{"formula": "tetragonal ZrNbO₄", "sg": "P-4m2", "xc": "PBEsol", "V/N [Å3/atom]": 10.7}
{"formula": "monoclinic K₄Na₄AsPCl₂", "sg": "Pm", "xc": "PBE+D4", "computed ε(lowest unoccupied) − ε(highest occupied) [eV]": 0.026}
{"formula": "tetragonal ordered InAs₀.₂Sb₀.₈", "sg": "I-4m2", "case": "Ti-on-In substitution (site 3 of 3), Ti doping level: 20%", "xc": "PBE", "net spin magnetization integrated over the cell [μ_B]": 0.919, "highest spin moment of any atom [μ_B]": 0.762}
{"formula": "hexagonal Zr₂InN", "sg": "P6₃/mmc", "case": "Hf-on-Zr substitution, on 1 of 16 sublattice sites", "xc": "r²SCAN", "cell length a [Å]": 3.287, "c-axis lattice parameter [Å]": 14.91, "average bond length at the dopant site (3 nearest neighbors) [Å]": 2.216, "volume change per atom [%]": -0.304}
{"formula": "PdTeSe", "sg": "P3m1", "case": "S substituting for Se, 1 in 9", "xc": "PET-OMAD-S (machine-learned potential)", "energy of substitution [eV]": 0.16}
{"formula": "GeO2", "case": "(001) film, about 7 Å thick", "xc": "PBE", "conduction band minimum below the vacuum level [eV]": 6.60}
{"formula": "LaBC", "sg": "I4mm", "xc": "r²SCAN", "electronic density of states near the Fermi level (within about 0.2 eV) [states/eV per atom]": 0.414, "avg. Fermi velocity vF [10⁵ m/s]": 2.339}
{"formula": "tetragonal ZrO₂", "sg": "P4₂/nmc", "xc": "PBEsol", "remark": "doubtful: it includes the strain energy of another functional's geometry", "E_f [eV per atom]": -3.53, "expt.": "ZrO2 (monoclinic, P21/c): formation enthalpy -258.1 kcal/mol"}